Simulation summary

AMSET without the carriers' screening of phonons (r²SCAN's bands fitted to HSE06's, with spin-orbit coupling) run on TlRh5S8 (P-1), temperature: 600, bands: hse06, carriers: holes, doping: 19 finished: AMSET thermopower at 600 K for 10¹⁹ cm⁻³ hole doping = 460 μV/K, peak thermoelectric power factor (PF) for holes calculated with AMSET at 600 K = 9.6 μW/(cm K²), p-type PF_max (AMSET, best axis, 600 K) = 11.9 μW/(cm K²), best-to-worst-axis S²σ ratio at 600 K from AMSET, at the hole concentration that maximises the best-axis S²σ = 1.7, peak p-type ZT at 600 K with an assumed lattice thermal conductivity = 0.49
r²SCANh run on Zn₂Ti₅O₁₂ (R3̄) finished: net magnetization = 0.00 μ_B/atom